formula & system & functional & remark & result \\
\hline
diamond cubic Si & carbon-germanium pair (C$_{i}$–Ge$_{Si}$), charge -1, Cs symmetry, local vibrational mode: the highest of 2 & PBEsol at r2SCAN's lattice & - & harmonic mode frequency ω (64-site supercell, Brillouin zone sampled at one point) 1000 cm-1 \\
amorphous SiO2 with 4.1 OH per nm² & band of the bend of OH bonded to Si (the highest in wavenumber of 4 such; one mode per cell) at the reacting site before the step O-H* + Hf(NEtMe)4 → O-Hf(NEtMe)3* + HNEtMe, 1.5 nm² cell & rev-vdW-DF2 & such values missed their lab check in r2SCAN+rVV10; one small patch, and a learned potential made the glass & ω$_{harm}$ 1143 cm-1 \\